a-InZnO (In:Zn = 2:1), O atom (bonded to 3 In; to 4 In without the defect; 1.76 Å from the defect) at an O vacancy (charge +2; the missing O was bonded to 4 In and 1 Zn; nearest metals Zn at 2.3 Å, In at 2.4 Å, In at 2.4 Å, In at 2.5 Å and In at 2.8 Å)
functional: LAK on r2SCAN geometries
remark: such values missed their lab check; a learned potential made the glass; includes a lasting rearrangement of the glass
¹⁷O QCC (C_Q): 3.52 MHz

amorphous mixed oxide of indium, gallium and zinc in the atomic proportions 5:1:3, O atom (bonded to 3 In and 1 Ga; 3.03 Å from the defect) at interstitial H (charge +1; as a hydroxyl; nearest metals In at 2.6 Å, In at 2.6 Å, In at 2.7 Å, In at 2.7 Å and In at 2.8 Å)
functional: HSE06 on r2SCAN geometries
remark: such values missed their lab check; a learned potential made the glass; the sign means little, as η is near 1
¹⁷O QCC (C_Q): -1.97 MHz